DD-PBE0 predicts that one added water molecule (whole or as two hydroxyls) in amorphous InGaZnO4 of low density (5.53 g/cm³) (at a site beside a void where it rests at charge 0 as two hydroxyls, with O bonded to Zn at 1.92 Å, In at 2.13 Å, and O bonded to Zn at 1.89 Å, Zn at 1.93 Å) (remark: a learned potential made the glass; not checked against measurements, and a related check on crystals missed; one site in one model) has a reaction energy for dissociation of the molecule into two hydroxyls of -0.29 eV.